Calculated properties

## rhombohedral Ba₂Pt₃O₈ (R3̄m), temperature: 300, mass of: Ba, mass: 40.0
Boltzmann equation in PET-MAD, on a structure that the potential relaxed and DFT didn't, with Ba's mass set to 40 results
orientationally averaged κ_ph at T = 300 K from the BTE with a machine-learned force field and an artificial mass for one element: 13.25 W m⁻¹ K⁻¹
lattice thermal conductivity along the most conductive direction at 300 K from the Boltzmann transport equation (machine-learned potential, atomic mass of one element changed): 15.44 W m⁻¹ K⁻¹
smallest eigenvalue of κ_lat (MLIP, phonon BTE, T = 300 K, one element's mass altered): 8.87 W m⁻¹ K⁻¹
κ_L,max/κ_L,min at 300 K with the mass of one element altered (MLIP, BTE): 1.74
average isotopically pure lattice thermal conductivity at 300 K (BTE, machine-learning potential, atomic mass of one element changed): 13.31 W m⁻¹ K⁻¹
MLIP-BTE average phonon linewidth normalized by frequency at 300 K with mass substitution on one element: 1.0 %